{"compound": "C54 TiSi2(001)/bilayer-graphene coincidence interface with Ru at a substitutional Si site", "system": "substituting on the most compressed Si site, one solute atom per 0.59 nm², matched at 1:4 surface cells, rotated by 0.1°, graphene strained by -2.8% and -3.4%, with a the shortest axis and c the longest", "method": "r2SCAN+rVV10", "remark": "not checked against measurements; an idealized interface, with no sites tried inside the graphene", "segregation energy from substitutional solution in the TiSi2 bulk (negative when the solute is bound) [eV]": -0.87}
{"compound": "C54 TiSi2(001)/wurtzite AlN(000-1) (N-terminated) coincidence interface with Cl at a substitutional Ti site", "system": "substituting for Ti 2.4 Å from the interface plane, one solute atom per 0.79 nm², matched at 4:9 surface cells, rotated by 0.1°, AlN strained by 2.5% and 1.9%, with a the shortest axis and c the longest", "method": "r²SCAN", "remark": "not checked against measurements; an idealized interface, with no sites tried inside the AlN; the solute relaxes over 1 Å off that site", "segregation energy from substitutional solution in the TiSi2 bulk (negative when the solute is bound) [eV]": -2.83}
{"compound": "Si_Ti at the coincidence-site interface between C54 TiSi2(001) and TiN(111) terminated by N", "system": "one antisite atom per 1.38 nm², matched at 7:19 surface cells, rotated by 4.2°, TiN strained by -3.1% and -3.6%, with a the shortest axis and c the longest", "method": "GGA-PBEsol", "remark": "not checked against measurements; an idealized interface, with no sites tried inside the TiN", "min E_seg vs. substitutional solute in bulk TiSi2 (E_seg < 0: segregation favored) [eV]": -1.72}
{"compound": "W on an interfacial Ti site (coherent interface, C54 TiSi2(001) / O-terminated α-quartz SiO2(0001))", "system": "one solute atom per 0.59 nm², matched at 1:1 surface cells, rotated by 0.1°, SiO2 strained by -2.9% and -3.4%, with a the shortest axis and c the longest", "method": "RPBE", "remark": "not checked against measurements; an idealized interface, with no sites tried inside the SiO2", "min E_seg vs. substitutional solute in bulk TiSi2 (E_seg < 0: segregation favored) [eV]": 0.16}
{"compound": "B_Si at the coincidence-site interface between C54 TiSi2(001) and bcc-Ta(110)", "system": "one solute atom per 1.18 nm², matched at 6:15 surface cells, rotated by 10.7°, Ta strained by 1.6% and 0.2%, with a the shortest axis and c the longest", "method": "RPBE", "remark": "not checked against measurements; an idealized interface, with no sites tried inside the Ta; may depend strongly on the coverage", "min E_seg vs. substitutional solute in bulk TiSi2 (E_seg < 0: segregation favored) [eV]": -1.58}
{"compound": "substitutional Sn on Si sites at the (131) twin boundary of C54-TiSi2", "system": "substituting on the most open Si site, one solute atom per 0.73 nm², with a the shortest axis and c the longest", "method": "r²SCAN", "remark": "not checked against measurements", "segregation energy from substitutional solution in the TiSi2 bulk (negative when the solute is bound) [eV]": -0.07}